Relaxed structures from a DFT study of interstitial H in amorphous In-Si oxide (In:Si = 14:1)

They can include metastable forms and reference structures, such as a clean host or a free molecule. Learned potentials proposed many of the starting structures, and made any amorphous part.

A periodic cell (HIn56O92Si4, charge +1), relaxed in r2SCAN:
153
Lattice="12.5592 0 0 0 12.5592 0 0 0 12.5592" pbc="T T T"
O 4.855 1.011 0.142
O 6.27 4.469 0.125
In 2.397 6.723 0.186
In 11.335 6.452 0.325
O 7.643 1.995 0.387
In 8.525 4.149 0.403
In 9.003 0.216 0.478
O 7.469 9.22 0.467
In 5.299 8.867 0.558
O 10.201 8.202 0.658
O 6.154 6.949 0.979
O 3.269 8.384 1.034
In 8.298 7.343 1.207
In 1.431 3.885 1.338
O 9.45 10.855 1.365
O 6.905 12.19 1.436
O 12.292 2.419 1.5
O 9.632 5.669 1.499
O 0.104 11.474 1.493
O 2.439 1.896 1.551
O 3.196 5.397 1.608
In 1.931 9.882 1.623
In 11.251 9.879 1.585
O 0.301 6.022 1.817
In 4.773 12.009 1.753
In 5.486 5.217 1.987
O 2.734 11.71 2.147
In 0.889 0.633 2.442
O 8.895 3.351 2.409
O 0.302 8.658 2.354
In 7.599 10.275 2.38
O 9.307 0.836 2.543
In 7.282 1.815 2.538
O 5.431 9.942 2.476
O 5.47 3.227 2.756
In 10.762 2.398 2.959
Si 0.026 7.141 2.966
O 8.201 8.26 3.178
In 3.569 2.31 3.367
O 1.916 3.93 3.436
O 7.193 5.276 3.461
O 4.921 6.602 3.505
O 11.072 7.133 3.491
O 4.733 0.469 3.568
In 9.376 5.078 3.629
In 3.005 5.782 3.817
O 2.73 9.505 3.84
O 11.804 0.8 3.943
In 4.643 8.697 4.002
O 10.918 10.344 3.979
O 11.234 4.106 4.081
O 1.072 6.739 4.179
O 7.948 11.146 4.228
In 9.747 12.18 4.16
O 2.067 0.956 4.276
In 2.998 11.603 4.29
In 9.833 8.378 4.592
O 7.136 1.771 4.656
O 0.869 11.185 4.667
In 6.978 6.891 4.769
In 6.38 3.797 4.976
In 0.512 4.482 5.025
Si 12.094 10.433 5.132
O 4.453 2.756 5.274
O 9.06 6.523 5.268
O 3.51 7.445 5.382
O 6.21 8.704 5.376
O 8.552 3.968 5.495
In 1.757 8.438 5.462
In 5.533 0.712 5.602
O 12.339 8.932 5.705
O 4.46 11.349 5.747
In 0.504 0.677 5.761
O 2.592 4.888 5.826
O 9.8 0.68 5.904
O 0.912 2.717 6.135
In 7.298 10.348 6.095
O 9.252 9.453 6.233
O 5.985 5.58 6.258
In 8.462 2.104 6.511
O 11.698 11.329 6.469
In 3.03 2.981 6.839
In 9.77 5.157 6.826
O 12.035 5.164 6.854
In 3.958 6.096 6.888
O 6.942 12.273 6.906
O 6.588 2.877 7.236
O 2.363 9.641 7.313
O 4.227 1.138 7.427
O 1.767 12.253 7.37
O 10.193 3.15 7.608
O 1.706 7.244 7.59
In 3.766 11.605 7.692
In 10.446 0.143 7.806
In 12.308 3.22 7.892
O 12.218 1.1 7.976
O 10.198 6.984 8.001
In 0.486 10.549 7.951
In 12.314 6.794 8.236
In 9.715 9.099 8.237
O 7.279 9.779 8.231
O 4.187 4.476 8.265
In 6.481 4.772 8.279
O 4.128 7.706 8.275
Si 2.642 8.369 8.349
O 8.752 1.168 8.615
O 8.582 4.909 8.629
O 1.857 2.821 8.686
O 12.04 8.863 8.824
O 9.725 11.096 8.794
In 5.511 1.923 8.875
In 7.725 11.819 8.966
In 5.841 8.656 9.178
O 4.479 10.375 9.166
In 1.343 0.76 9.29
O 6.607 6.576 9.39
In 9.083 3.026 9.549
O 0.868 5.48 9.7
O 0.444 11.379 9.82
O 6.15 0.249 9.891
O 11.773 3.484 9.932
In 9.016 6.511 9.906
O 2.228 8.787 9.853
O 6.907 3.242 9.977
In 2.835 4.243 10.012
O 9.023 8.556 10.149
O 3.053 0.101 10.336
O 4.282 2.68 10.489
H 3.771 6.811 10.527
Si 12.181 4.923 10.598
O 11.04 6.099 10.585
In 0.295 9.058 10.833
In 3.23 10.627 10.831
O 3.692 6.016 11.086
O 5.284 8.221 11.119
O 8.187 11.592 11.308
O 0.795 1.227 11.406
O 9.703 3.283 11.513
In 6.125 6.277 11.462
In 5.949 2.643 11.808
O 8.242 6.095 11.817
In 9.194 9.76 11.82
In 6.22 12.08 11.807
In 2.916 1.615 11.938
O 11.333 10.108 11.878
In 12.481 11.889 11.89
In 11.637 2.441 11.962
O 2.244 3.659 11.954
O 0.568 7.379 12.03
O 10.768 0.568 12.074
O 1.588 10.332 12.09
O 12.291 4.572 12.205
O 4.687 10.81 12.396

A periodic cell (HIn56O92Si4, charge +1), relaxed in HSE06:
153
Lattice="12.5592 0 0 0 12.5592 0 0 0 12.5592" pbc="T T T"
O 4.868 1.002 0.123
O 6.278 4.473 0.13
In 2.394 6.741 0.178
In 11.338 6.455 0.331
O 7.637 1.997 0.415
In 8.536 4.158 0.396
In 8.997 0.205 0.506
In 5.31 8.868 0.55
O 7.486 9.21 0.467
O 10.21 8.204 0.654
O 6.161 6.947 0.986
O 3.273 8.4 1.004
In 8.309 7.35 1.208
In 1.453 3.871 1.322
O 9.461 10.851 1.387
O 6.91 12.162 1.422
O 2.443 1.888 1.547
O 12.298 2.421 1.504
O 9.615 5.678 1.509
O 0.118 11.486 1.48
O 3.162 5.401 1.586
In 1.941 9.892 1.594
In 11.262 9.888 1.565
In 4.794 12.004 1.744
O 0.28 6.054 1.814
In 5.487 5.218 1.992
O 2.761 11.696 2.129
O 0.312 8.689 2.333
In 0.884 0.642 2.432
O 8.911 3.361 2.404
In 7.606 10.264 2.381
O 5.444 9.922 2.464
O 9.298 0.848 2.567
In 7.297 1.865 2.553
O 5.455 3.23 2.744
In 10.774 2.397 2.957
Si 0.032 7.176 2.959
O 8.208 8.25 3.172
In 3.577 2.297 3.361
O 1.908 3.93 3.425
O 7.168 5.259 3.502
O 4.879 6.58 3.489
O 11.089 7.185 3.499
O 4.738 0.464 3.554
In 9.362 5.063 3.638
In 2.978 5.775 3.803
O 2.755 9.513 3.839
O 11.811 0.813 3.947
In 4.647 8.668 3.977
O 10.923 10.359 4.011
O 11.229 4.102 4.076
O 2.067 0.95 4.247
O 1.09 6.771 4.155
O 7.985 11.095 4.235
In 9.745 12.18 4.165
In 3.001 11.604 4.263
In 9.82 8.385 4.581
O 7.118 1.791 4.662
O 0.878 11.2 4.692
In 6.991 6.875 4.798
In 6.364 3.797 5.013
In 0.51 4.45 5.02
Si 12.105 10.441 5.15
O 4.445 2.747 5.275
O 9.071 6.514 5.259
O 6.218 8.693 5.339
O 3.514 7.449 5.382
In 1.778 8.459 5.444
O 8.551 3.975 5.516
In 5.529 0.707 5.597
O 12.373 8.947 5.711
O 4.42 11.393 5.746
In 0.527 0.677 5.753
O 2.589 4.885 5.813
O 9.778 0.678 5.905
O 0.923 2.707 6.145
In 7.313 10.313 6.1
O 5.973 5.58 6.272
O 9.237 9.385 6.259
In 8.471 2.122 6.517
O 11.707 11.324 6.49
In 3.037 2.991 6.849
O 12.043 5.143 6.844
In 9.772 5.161 6.842
In 3.938 6.103 6.884
O 6.927 12.236 6.877
O 6.595 2.888 7.256
O 2.347 9.644 7.303
O 4.245 1.15 7.442
O 1.764 12.267 7.391
O 10.187 3.169 7.627
O 1.719 7.246 7.593
In 3.756 11.625 7.686
In 10.443 0.149 7.796
In 12.304 3.22 7.899
O 12.205 1.11 7.973
O 10.239 6.958 8.024
In 0.497 10.553 7.959
In 12.344 6.782 8.215
In 9.77 9.087 8.246
O 7.23 9.778 8.237
O 4.167 4.488 8.26
In 6.472 4.776 8.293
O 4.121 7.717 8.267
Si 2.64 8.385 8.343
O 8.752 1.171 8.6
O 8.571 4.923 8.641
O 1.854 2.825 8.688
O 9.695 11.096 8.74
O 12.051 8.859 8.822
In 5.527 1.913 8.89
In 7.713 11.811 8.924
In 5.812 8.655 9.182
O 4.433 10.378 9.153
In 1.322 0.768 9.296
O 6.577 6.562 9.404
In 9.066 3.028 9.548
O 0.825 5.489 9.694
O 2.216 8.808 9.84
O 0.409 11.401 9.81
O 6.167 0.229 9.883
O 11.768 3.483 9.939
In 9.026 6.511 9.919
O 6.91 3.226 9.988
In 2.843 4.224 10.018
O 9.053 8.553 10.138
O 3.023 0.111 10.351
O 4.305 2.68 10.491
H 3.755 6.791 10.515
Si 12.164 4.919 10.613
O 11.006 6.072 10.656
In 0.298 9.059 10.834
In 3.229 10.647 10.833
O 3.661 6.01 11.083
O 5.3 8.21 11.124
O 8.203 11.587 11.329
O 0.777 1.224 11.405
O 9.693 3.271 11.511
In 6.137 6.282 11.473
In 5.954 2.649 11.825
O 8.239 6.098 11.817
In 9.195 9.755 11.816
In 6.24 12.074 11.801
In 2.922 1.604 11.934
O 2.251 3.624 11.94
O 11.333 10.111 11.872
In 12.465 11.895 11.882
In 11.633 2.439 11.966
O 0.571 7.384 12.021
O 10.765 0.576 12.126
O 1.584 10.341 12.071
O 12.308 4.559 12.213
O 4.707 10.806 12.374

A periodic cell (HIn56O92Si4, charge +1), relaxed in r2SCAN:
153
Lattice="12.5592 0 0 0 12.5592 0 0 0 12.5592" pbc="T T T"
O 4.862 1.015 0.186
O 6.262 4.422 0.165
In 11.338 6.452 0.329
O 7.648 1.958 0.384
In 8.488 4.154 0.406
In 9.02 0.207 0.501
O 7.479 9.227 0.486
In 5.324 8.88 0.562
O 10.19 8.194 0.663
O 6.114 6.939 0.959
O 3.289 8.404 1.01
In 8.263 7.322 1.17
In 1.286 3.955 1.442
O 9.459 10.854 1.393
O 12.243 2.431 1.53
O 9.618 5.664 1.48
O 0.105 11.466 1.502
O 6.908 12.18 1.469
O 2.389 1.927 1.553
O 3.12 5.401 1.579
In 1.924 9.862 1.623
In 11.251 9.866 1.597
In 4.777 11.985 1.781
O 0.175 5.939 1.881
In 5.481 5.215 1.991
O 2.724 11.707 2.139
O 0.284 8.617 2.343
O 8.877 3.352 2.417
In 7.607 10.261 2.402
In 0.867 0.636 2.452
In 7.272 1.806 2.539
O 5.436 9.939 2.492
O 9.301 0.83 2.567
O 5.456 3.23 2.78
In 10.729 2.399 3.006
Si 12.541 7.115 2.986
O 8.186 8.239 3.173
In 3.552 2.308 3.363
O 1.901 3.93 3.477
O 7.192 5.283 3.453
O 4.903 6.598 3.495
O 11.033 7.136 3.524
O 4.715 0.472 3.574
In 9.375 5.097 3.623
In 2.984 5.794 3.794
O 2.712 9.503 3.822
O 11.793 0.798 3.968
In 4.631 8.697 4.001
O 10.915 10.341 4.009
O 11.223 4.112 4.108
O 1.046 6.729 4.187
In 9.739 12.171 4.184
O 2.048 0.954 4.279
O 7.948 11.125 4.254
In 2.977 11.602 4.286
In 9.801 8.389 4.607
O 7.132 1.759 4.659
O 0.861 11.172 4.71
In 6.972 6.895 4.76
In 6.379 3.79 4.965
In 0.506 4.499 5.055
Si 12.081 10.423 5.172
O 4.446 2.742 5.274
O 9.043 6.527 5.289
O 3.487 7.449 5.356
O 6.196 8.702 5.38
O 8.548 3.967 5.493
In 1.743 8.449 5.459
In 5.521 0.714 5.608
O 12.324 8.916 5.729
O 4.44 11.351 5.74
In 0.497 0.679 5.783
O 2.595 4.899 5.831
O 9.789 0.661 5.934
In 7.282 10.34 6.123
O 0.916 2.725 6.152
O 5.988 5.579 6.238
O 9.24 9.45 6.258
In 8.466 2.108 6.517
O 11.691 11.313 6.511
In 3.028 2.985 6.829
In 9.761 5.164 6.835
O 12.03 5.173 6.868
In 3.973 6.112 6.863
O 6.904 12.262 6.931
O 6.592 2.871 7.238
O 2.345 9.64 7.314
O 4.213 1.14 7.444
O 1.764 12.261 7.395
O 10.186 3.156 7.609
O 1.713 7.234 7.602
In 3.758 11.598 7.687
In 10.452 0.138 7.841
In 12.301 3.232 7.902
O 12.219 1.119 7.969
O 10.204 6.975 8.043
In 0.491 10.552 7.994
O 4.225 4.455 8.21
In 12.32 6.809 8.233
O 4.143 7.74 8.211
In 6.49 4.781 8.262
Si 2.65 8.366 8.349
In 9.7 9.094 8.262
O 7.283 9.774 8.254
O 8.753 1.168 8.631
O 8.582 4.907 8.642
O 1.864 2.859 8.712
O 9.71 11.094 8.816
In 5.503 1.926 8.879
O 12.047 8.864 8.864
In 7.712 11.82 8.982
In 5.829 8.642 9.184
O 4.495 10.388 9.158
In 1.349 0.784 9.299
O 6.606 6.584 9.374
In 9.074 3.028 9.556
O 0.859 5.488 9.716
O 2.223 8.81 9.845
O 0.372 11.463 9.819
O 6.166 0.282 9.939
O 11.753 3.489 9.937
In 2.916 4.312 9.932
In 8.972 6.505 9.943
O 6.883 3.25 9.974
O 9.04 8.547 10.176
O 3.029 0.056 10.363
O 4.239 2.652 10.519
Si 12.184 4.915 10.616
O 11.016 6.065 10.68
In 3.272 10.575 10.844
In 0.3 9.018 10.872
O 5.279 8.279 11.129
O 3.824 5.769 11.18
O 8.204 11.59 11.333
O 0.821 1.284 11.439
In 5.956 6.247 11.42
O 9.688 3.286 11.527
In 5.956 2.623 11.801
O 8.141 6.08 11.813
In 9.205 9.758 11.835
In 6.246 12.084 11.846
O 11.348 10.098 11.899
In 12.501 11.887 11.892
In 2.932 1.512 11.972
In 11.604 2.437 11.982
O 10.784 0.553 12.085
O 2.359 3.692 12.066
O 0.62 7.348 12.069
O 1.591 10.33 12.081
O 12.38 4.518 12.205
H 3.173 4.144 12.353
O 4.698 10.829 12.416
In 2.58 6.77 12.542

A periodic cell (HIn56O92Si4, charge +1), relaxed in HSE06:
153
Lattice="12.5592 0 0 0 12.5592 0 0 0 12.5592" pbc="T T T"
O 4.872 1.005 0.168
O 6.277 4.421 0.178
In 11.335 6.456 0.335
O 7.644 1.953 0.412
In 8.5 4.161 0.397
In 9.018 0.194 0.527
In 5.334 8.878 0.548
O 7.494 9.218 0.487
O 10.196 8.195 0.654
O 6.118 6.934 0.963
O 3.293 8.412 0.97
In 8.269 7.327 1.168
In 1.288 3.953 1.44
O 9.472 10.847 1.416
O 12.246 2.439 1.535
O 9.596 5.673 1.49
O 0.12 11.478 1.491
O 6.913 12.154 1.46
O 2.389 1.922 1.553
O 3.07 5.397 1.564
In 1.94 9.865 1.595
In 11.264 9.873 1.573
In 4.797 11.977 1.772
O 0.154 5.958 1.878
In 5.499 5.214 2.003
O 2.751 11.688 2.121
O 0.296 8.637 2.313
In 0.86 0.645 2.445
O 8.891 3.359 2.413
In 7.613 10.248 2.401
O 5.446 9.917 2.478
O 9.296 0.839 2.59
In 7.288 1.844 2.552
O 5.444 3.235 2.776
In 10.739 2.397 3.006
Si 12.547 7.143 2.974
O 8.191 8.227 3.168
In 3.558 2.295 3.357
O 1.888 3.928 3.475
O 7.17 5.27 3.494
O 4.859 6.572 3.476
O 11.051 7.187 3.522
O 4.719 0.467 3.559
In 9.36 5.081 3.632
In 2.958 5.783 3.783
O 2.732 9.508 3.817
O 11.803 0.812 3.973
In 4.633 8.665 3.971
O 10.921 10.357 4.042
O 11.217 4.108 4.106
O 1.06 6.754 4.162
In 9.739 12.169 4.189
O 2.048 0.946 4.252
O 7.987 11.073 4.258
In 2.977 11.601 4.259
In 9.793 8.396 4.594
O 7.115 1.777 4.663
O 0.87 11.189 4.74
In 6.991 6.883 4.789
In 6.363 3.789 4.997
In 0.502 4.473 5.055
Si 12.092 10.431 5.192
O 4.438 2.73 5.276
O 9.059 6.516 5.277
O 6.2 8.691 5.342
O 3.488 7.453 5.353
In 1.76 8.466 5.442
O 8.543 3.975 5.515
In 5.515 0.709 5.601
O 12.355 8.926 5.728
O 4.399 11.395 5.739
In 0.522 0.682 5.777
O 2.595 4.899 5.821
O 9.77 0.663 5.932
In 7.295 10.305 6.122
O 0.931 2.718 6.165
O 5.976 5.58 6.248
O 9.222 9.381 6.28
In 8.473 2.125 6.521
O 11.698 11.303 6.537
In 3.037 2.997 6.84
In 9.763 5.168 6.851
O 12.038 5.155 6.862
In 3.957 6.122 6.857
O 6.893 12.227 6.897
O 6.598 2.881 7.258
O 2.326 9.646 7.303
O 1.762 12.278 7.419
O 4.232 1.153 7.461
O 10.181 3.175 7.629
O 1.72 7.24 7.606
In 3.749 11.62 7.682
In 10.449 0.146 7.829
In 12.297 3.234 7.91
O 12.209 1.129 7.961
In 0.501 10.56 8.009
O 10.238 6.955 8.06
O 4.21 4.472 8.206
In 12.342 6.799 8.221
O 4.133 7.753 8.2
In 6.482 4.785 8.27
Si 2.645 8.385 8.342
In 9.751 9.085 8.269
O 7.235 9.774 8.254
O 8.751 1.172 8.613
O 1.868 2.867 8.719
O 8.571 4.919 8.653
O 9.679 11.096 8.761
In 5.519 1.914 8.897
O 12.056 8.864 8.866
In 7.699 11.813 8.934
O 4.447 10.39 9.145
In 5.802 8.641 9.183
In 1.333 0.798 9.306
O 6.58 6.571 9.382
In 9.055 3.029 9.555
O 0.818 5.501 9.711
O 2.212 8.833 9.832
O 0.343 11.493 9.811
O 6.182 0.254 9.927
O 11.755 3.486 9.945
In 2.936 4.298 9.939
O 6.886 3.23 9.989
In 8.972 6.506 9.954
O 9.066 8.546 10.164
O 3.002 0.073 10.381
O 4.261 2.652 10.526
Si 12.167 4.913 10.627
O 10.982 6.038 10.732
In 3.265 10.603 10.843
In 0.304 9.013 10.875
O 5.31 8.27 11.129
O 3.818 5.762 11.191
O 0.812 1.284 11.444
In 5.956 6.247 11.428
O 8.222 11.587 11.36
O 9.677 3.268 11.522
In 5.962 2.627 11.822
O 8.133 6.081 11.811
In 9.206 9.751 11.83
In 6.266 12.078 11.84
O 11.35 10.1 11.892
In 12.49 11.893 11.884
In 2.935 1.515 11.976
In 11.603 2.436 11.983
O 10.788 0.561 12.137
O 2.366 3.674 12.058
O 0.622 7.344 12.055
O 1.586 10.336 12.064
O 12.385 4.508 12.21
H 3.16 4.152 12.35
O 4.718 10.826 12.394
In 2.572 6.767 12.542

A periodic cell (HIn56O92Si4, charge -1), relaxed in r2SCAN:
153
Lattice="12.5592 0 0 0 12.5592 0 0 0 12.5592" pbc="T T T"
O 4.857 0.994 0.152
O 7.763 1.902 0.21
O 6.29 4.401 0.258
In 11.343 6.44 0.336
In 9.056 0.181 0.423
In 8.514 4.125 0.375
O 7.492 9.223 0.483
In 5.325 8.905 0.572
O 10.195 8.178 0.655
O 6.127 6.959 0.887
O 3.293 8.433 0.92
In 8.259 7.31 1.153
In 1.435 3.971 1.338
O 9.482 10.84 1.354
O 6.94 12.165 1.423
O 12.3 2.398 1.483
O 9.588 5.666 1.486
O 0.087 11.467 1.484
O 2.46 1.918 1.589
O 3.097 5.51 1.586
In 1.945 9.849 1.609
In 11.269 9.843 1.589
In 4.779 12.072 1.778
O 0.166 5.947 1.876
In 5.448 5.32 1.979
O 2.718 11.696 2.128
H 5.881 2.499 2.221
O 0.317 8.619 2.347
In 0.891 0.633 2.403
O 8.969 3.308 2.36
In 7.615 10.278 2.377
O 9.351 0.794 2.527
In 7.418 1.73 2.517
O 5.439 10.017 2.495
In 10.806 2.407 2.96
Si 0.017 7.107 2.989
O 8.169 8.244 3.142
O 1.776 3.931 3.44
O 7.164 5.19 3.402
O 5.041 6.879 3.414
In 3.432 2.362 3.497
O 4.624 4.141 3.483
O 11.074 7.163 3.546
O 4.63 0.484 3.606
In 9.316 5.034 3.623
In 3.132 5.706 3.817
O 11.781 0.778 3.94
O 2.721 9.501 3.854
O 10.932 10.299 3.981
O 11.178 4.095 4.148
In 4.666 8.819 4.08
O 1.083 6.705 4.182
O 7.999 11.132 4.23
In 9.803 12.165 4.166
O 1.985 0.944 4.276
In 2.963 11.614 4.276
In 9.763 8.36 4.578
O 0.854 11.172 4.646
O 7.08 1.792 4.695
In 6.892 6.866 4.683
In 6.24 3.784 4.998
In 0.502 4.498 5.038
Si 12.102 10.407 5.137
O 8.983 6.512 5.24
O 3.522 7.363 5.346
O 4.393 2.525 5.429
O 6.248 8.715 5.424
O 8.496 3.973 5.505
In 1.772 8.371 5.45
In 5.502 0.666 5.636
O 4.427 11.299 5.736
In 0.465 0.665 5.773
O 12.383 8.941 5.772
O 9.776 0.682 5.908
O 2.581 4.818 5.865
In 7.344 10.341 6.112
O 0.878 2.701 6.158
O 5.937 5.565 6.243
O 9.295 9.458 6.235
O 11.69 11.341 6.448
In 8.415 2.104 6.494
In 9.745 5.146 6.806
In 3.005 2.936 6.933
O 12.019 5.16 6.865
In 3.912 6.058 6.917
O 6.938 12.245 6.913
O 6.563 2.866 7.28
O 2.356 9.619 7.313
O 1.743 12.233 7.357
O 4.21 1.051 7.564
O 10.179 3.132 7.61
O 1.715 7.22 7.599
In 3.736 11.553 7.691
In 10.431 0.162 7.812
In 12.298 3.212 7.903
In 0.47 10.521 7.937
O 12.211 1.092 8.007
O 10.183 6.968 7.983
In 12.305 6.779 8.247
O 4.147 7.731 8.203
In 9.717 9.078 8.244
O 7.317 9.759 8.244
O 4.201 4.436 8.282
In 6.464 4.771 8.274
Si 2.655 8.351 8.354
O 8.73 1.156 8.624
O 8.569 4.892 8.613
O 1.858 2.816 8.746
O 12.039 8.838 8.834
O 9.741 11.086 8.773
In 5.515 1.904 8.926
In 7.734 11.79 8.988
In 5.838 8.642 9.16
O 4.487 10.359 9.161
In 1.359 0.738 9.3
O 6.62 6.59 9.349
In 9.053 3.017 9.556
O 0.869 5.509 9.713
O 0.421 11.367 9.796
O 6.176 0.227 9.922
O 11.805 3.491 9.93
In 8.971 6.485 9.91
O 2.235 8.782 9.85
O 6.896 3.263 10.009
In 2.914 4.267 10.092
O 9.064 8.527 10.157
O 3.039 0.058 10.378
O 4.298 2.642 10.545
Si 12.184 4.936 10.598
O 11.03 6.104 10.575
In 0.312 9.018 10.842
In 3.278 10.584 10.86
O 3.86 5.854 11.128
O 5.362 8.324 11.12
O 8.212 11.533 11.284
O 0.802 1.195 11.413
In 5.96 6.261 11.395
O 9.756 3.348 11.481
O 8.141 6.053 11.78
In 9.212 9.723 11.824
In 6.263 12.08 11.839
In 11.668 2.442 11.946
In 5.971 2.622 11.861
O 11.348 10.075 11.879
In 12.495 11.86 11.871
O 10.794 0.561 12
In 2.913 1.594 11.967
O 2.162 3.59 11.953
O 0.613 7.36 12.057
O 1.586 10.325 12.078
O 12.282 4.581 12.203
O 4.705 10.841 12.422
In 2.578 6.753 12.508

A periodic cell (HIn56O92Si4, charge -1), relaxed in HSE06:
153
Lattice="12.5592 0 0 0 12.5592 0 0 0 12.5592" pbc="T T T"
O 4.866 0.988 0.147
O 7.765 1.878 0.218
O 6.305 4.384 0.286
In 11.339 6.439 0.342
In 9.061 0.168 0.434
In 8.52 4.131 0.372
O 7.504 9.212 0.483
In 5.335 8.909 0.556
O 10.199 8.177 0.651
O 6.119 6.955 0.89
O 3.301 8.441 0.902
In 8.259 7.313 1.15
In 1.447 3.955 1.333
O 9.493 10.832 1.359
O 6.941 12.142 1.422
O 12.301 2.393 1.485
O 9.564 5.671 1.493
O 0.101 11.474 1.467
O 2.454 1.908 1.589
O 3.077 5.51 1.588
In 11.281 9.847 1.566
In 1.957 9.856 1.58
In 4.794 12.07 1.774
O 0.151 5.971 1.87
In 5.461 5.315 1.99
O 2.739 11.679 2.118
H 5.89 2.471 2.234
O 8.984 3.304 2.349
O 0.331 8.641 2.321
In 0.884 0.634 2.397
In 7.624 10.269 2.375
O 9.347 0.79 2.545
In 7.438 1.743 2.521
O 5.451 10.001 2.478
In 10.815 2.401 2.955
Si 0.025 7.134 2.979
O 8.171 8.235 3.133
O 1.768 3.929 3.434
O 7.152 5.167 3.432
O 5.043 6.849 3.422
In 3.429 2.35 3.497
O 4.612 4.125 3.468
O 11.094 7.216 3.547
O 4.628 0.484 3.594
In 9.302 5.009 3.633
In 3.122 5.689 3.813
O 11.783 0.786 3.948
O 2.747 9.51 3.861
In 4.671 8.789 4.041
O 10.939 10.315 4.009
O 11.178 4.089 4.126
O 1.098 6.725 4.157
O 8.035 11.085 4.233
In 9.805 12.164 4.179
O 1.979 0.939 4.254
In 2.966 11.616 4.258
In 9.751 8.363 4.565
O 7.07 1.809 4.71
In 6.894 6.851 4.695
O 0.865 11.184 4.671
In 6.219 3.779 5.004
In 0.498 4.475 5.03
O 8.988 6.504 5.225
Si 12.113 10.414 5.153
O 3.517 7.351 5.33
O 4.379 2.519 5.433
In 1.788 8.384 5.429
O 6.247 8.711 5.387
O 8.506 3.98 5.521
In 5.499 0.671 5.635
O 4.392 11.355 5.743
In 0.484 0.668 5.77
O 12.411 8.949 5.77
O 9.755 0.68 5.914
O 2.582 4.814 5.86
In 7.351 10.312 6.114
O 0.883 2.696 6.17
O 5.925 5.554 6.244
O 9.276 9.396 6.254
In 8.419 2.122 6.497
O 11.703 11.336 6.469
O 12.022 5.149 6.842
In 9.742 5.154 6.82
In 3.011 2.95 6.948
In 3.9 6.067 6.91
O 6.921 12.213 6.892
O 6.571 2.874 7.301
O 2.342 9.63 7.295
O 1.74 12.256 7.382
O 4.223 1.073 7.588
O 10.17 3.155 7.627
O 1.73 7.23 7.589
In 3.728 11.585 7.69
In 10.429 0.17 7.808
In 12.289 3.22 7.908
In 0.484 10.532 7.949
O 12.197 1.109 8.007
O 10.22 6.949 8.007
In 12.332 6.781 8.205
O 4.142 7.748 8.183
O 7.276 9.761 8.248
O 4.19 4.458 8.284
In 6.457 4.774 8.277
Si 2.655 8.375 8.337
In 9.758 9.069 8.251
O 8.732 1.161 8.615
O 8.557 4.911 8.624
O 9.714 11.087 8.724
O 1.859 2.835 8.755
O 12.052 8.841 8.831
In 5.539 1.895 8.943
In 7.726 11.784 8.956
O 4.441 10.364 9.147
In 5.813 8.646 9.158
In 1.341 0.758 9.308
O 6.589 6.58 9.354
In 9.04 3.023 9.555
O 0.786 5.544 9.694
O 2.225 8.806 9.828
O 0.396 11.4 9.787
O 6.194 0.209 9.923
O 11.784 3.5 9.931
In 8.96 6.489 9.928
O 6.902 3.251 10.021
In 2.948 4.249 10.11
O 9.079 8.527 10.145
O 3.012 0.077 10.393
O 4.326 2.64 10.554
Si 12.145 4.942 10.611
O 10.962 6.075 10.681
In 0.322 9.006 10.842
In 3.276 10.614 10.856
O 3.854 5.851 11.146
O 5.382 8.324 11.116
O 8.225 11.523 11.299
O 0.791 1.2 11.414
In 5.951 6.271 11.399
O 9.741 3.326 11.483
O 8.113 6.054 11.78
In 9.216 9.714 11.822
In 6.285 12.08 11.843
In 11.664 2.441 11.946
In 5.986 2.618 11.879
O 11.357 10.069 11.87
In 12.487 11.862 11.858
O 10.801 0.563 12.037
In 2.92 1.589 11.97
O 2.193 3.577 11.958
O 0.623 7.353 12.047
O 1.587 10.329 12.057
O 12.302 4.563 12.204
O 4.722 10.842 12.4
In 2.576 6.754 12.523
